First-principles data

When In at the Σ5 (210)[001] symmetric tilt grain boundary in fcc Ir (most stable site, one solute atom per 0.83 nm²) is calculated with r2SCAN meta-GGA, the distance between the indium solute and its closest iridium neighbor is 2.85 Å, the In solute charge from Bader analysis is 1.00 e and the indium solute atomic volume from Voronoi analysis is 17.8 Å3.